Simulation summary

[r2SCAN] Na4HgTl3 in P-4m2: principal EFG component V_zz at the Hg site = -3.47 ×10²¹ V/m², Hg quadrupolar asymmetry parameter η_Q = 0.00, Hg quadrupolar coupling constant C_Q (absolute value) = 32.5 MHz, position of the highest-frequency peak in the mercury NQR spectrum = 16.3 MHz